Q: What does RPBE at r2SCAN's lattice give for a complex of an interstitial nitrogen atom and an interstitial hydrogen atom in diamond cubic Si (charge 0, C1 symmetry, local vibrational mode: the highest of 4, mainly a stretch of N-H) (remark: the structure may be metastable in r2SCAN)?
A: The vibrational wavenumber in the harmonic approximation using a cell with 64 sites and a single k point is 3305 cm⁻¹.